| compound | symmetry | method | net magnetization [μB per atom] |
|---|---|---|---|
| KNa$_{11}$BiNb$_{3}$O$_{16}$ | No. 8 | r2SCAN | 0.00 |